Computed values

We ran HSE06 on r2SCAN geometries on an H atom (neighbours In at 1.83 Å (which has 5 O), In at 2.11 Å (5 O); nearest O at 2.63 and 2.73 Å) at an O vacancy holding one H (charge -1; as H on metal; the missing O was bonded to 3 In; nearest metals In at 2.0 Å, In at 2.2 Å, In at 2.3 Å, Ga at 3.2 Å and Zn at 3.6 Å) in low-density amorphous InGaZnO4 (4.75 g/cm³) (remark: such values missed their lab check, which had only other elements; a learned potential made the glass; it may ionize in a larger cell; metals trap two of the electrons, and in HSE06 such forms are almost never as stable as charge +1) and found that its ²H quadrupole coupling constant C_Q is 0.047 MHz and its EFG asymmetry parameter η is 0.16.